GGA-PBEsol gives TiWO5 in Amm2 a lowest optical-branch frequency at the BZ center (negative for an imaginary mode) of -334.9 cm⁻¹.

HSE06+D3(BJ) predicts that SiSe2F5 in C2/m (+2.25% shear strain between [100] and [010]) has a lowest optical-branch frequency at the BZ center (negative for an imaginary mode) of 42.79 cm⁻¹.

r²SCAN gives In5P2As2Sb in Imm2 a lowest optical-branch frequency at the BZ center (negative for an imaginary mode) of 40.86 cm⁻¹, an orientation-averaged phonon thermal conductivity at 300 K of 13.93 W/m-K and a κ_l,avg (300 K, no isotope scattering) of 13.97 W/m-K.

rVV10 predicts that monochlorogermane (GeH3Cl) in Cmc21 (at 1.5 GPa) has a lowest optical-branch frequency at the BZ center (negative for an imaginary mode) of 57.55 cm⁻¹.

PET-OMAD-S+D3(BJ) (machine-learned potential) gives MgHg2Zn5Se8 in P3m1 a lowest optical-branch frequency at the BZ center (negative for an imaginary mode) of 17.14 cm⁻¹.

MACE-MPA-0 (machine-learned potential) gives AcCuTeO6 in P312 (+3.6% shear strain between [11-20] and [0001]) a lowest optical-branch frequency at the BZ center (negative for an imaginary mode) of 81.43 cm⁻¹.

MACE-MPA-0 (machine-learned potential) gives NiSnF6 in R-3 (at 10 GPa) a lowest optical-branch frequency at the BZ center (negative for an imaginary mode) of 157.5 cm⁻¹.

GGA-PBEsol gives CsLaO2 in P63/mmc a lowest optical-branch frequency at the BZ center (negative for an imaginary mode) of 32.95 cm⁻¹.

r2SCAN+D3(BJ) predicts that TiSn3S4Se4 in P3m1 has a lowest optical-branch frequency at the BZ center (negative for an imaginary mode) of 51.82 cm⁻¹.

GGA-PBEsol predicts that Sn2Si3C3 in Pm has a lowest optical-branch frequency at the BZ center (negative for an imaginary mode) of 76.29 cm⁻¹.

SevenNet-l3i5 (machine-learned potential) gives W2RuNi in Pmm2 a lowest optical-branch frequency at the BZ center (negative for an imaginary mode) of 42.07 cm⁻¹.

PBEsol+D3 predicts that CsRbLi4BiSb in Pmm2 (at 8 GPa) has a lowest optical-branch frequency at the BZ center (negative for an imaginary mode) of 55.89 cm⁻¹.